DFT results

[DFT (PBEsol)] Zr2PdSi2 (Immm): density of states within about 0.2 eV of the Fermi level = 0.629 states/eV per atom
[rMS-RPBEl] BaMnNiP₂ (I4̄m2, no. 119), applied [001]–[100] shear of +3%: density of states within about 0.2 eV of the Fermi level = 0.398 states/eV per atom
[DFT (PBEsol)] Pd4Ag (R-3m), +2% uniaxial strain along [11-20], other dimensions held (remark: doubtful: the average over energy may be far from the value at the Fermi level itself, and can even change the other way): density of states within about 0.2 eV of the Fermi level = 1.688 states/eV per atom
[r2SCAN+SOC] NTi (P6̄m2, no. 187), in the unit cell of MoN: density of states within about 0.2 eV of the Fermi level = 0.260 states/eV per atom, largest spin moment on one atom = 0.709 μB, largest orbital moment on one atom, in size = 0.009 μB
[TPSS] B19 PtV, under 2.5 GPa: density of states within about 0.2 eV of the Fermi level = 0.988 states/eV per atom, mean Fermi velocity = 3.208 10⁵ m/s
[DFT-LDA] Re₂SSeTe₂ (R3m, no. 160) (remark: doubtful: it relaxed to a cell whose proportions differ from the given one's by over 8%): density of states within about 0.2 eV of the Fermi level = 0.729 states/eV per atom, largest spin moment on one atom = 0.000 μB
[DFT (PBEsol)] BNi₆Ti₂ (Fm3̄m, no. 225): density of states within about 0.2 eV of the Fermi level = 1.382 states/eV per atom
[DFT (PBEsol)] Hf3Ge2 (P4/mbm), at 5 GPa: density of states within about 0.2 eV of the Fermi level = 0.671 states/eV per atom
[DFT-LDA] GdPdSn (P6̄2m, no. 189): density of states within about 0.2 eV of the Fermi level = 0.326 states/eV per atom, spin polarisation near the Fermi level = 7.00 %, largest spin moment on one atom = 7.185 μB
[HSE06+D3(BJ)] CrIrTe (Cmcm, no. 63), under 2 GPa: density of states within about 0.2 eV of the Fermi level = 0.236 states/eV per atom
[DFT (PBEsol)] CoPtAl2 (P21): density of states within about 0.2 eV of the Fermi level = 0.658 states/eV per atom, spin polarisation near the Fermi level = -18.40 %, largest spin moment on one atom = 0.564 μB
[DFT (PBEsol)] Bi₂HgSn (I4̄2d, no. 122): density of states within about 0.2 eV of the Fermi level = 0.187 states/eV per atom
[r2SCAN meta-GGA] YTi2N3 (I4/mmm): density of states within about 0.2 eV of the Fermi level = 0.403 states/eV per atom
[SCAN] Al₆CoCu (P6̄m2, no. 187) (remark: doubtful): density of states within about 0.2 eV of the Fermi level = 0.364 states/eV per atom
[GAM] Hf8Zn (I4/mmm): density of states within about 0.2 eV of the Fermi level = 0.962 states/eV per atom
[r2SCAN+rVV10] Ni₃Zr₂ (Cmce, no. 64): density of states within about 0.2 eV of the Fermi level = 1.029 states/eV per atom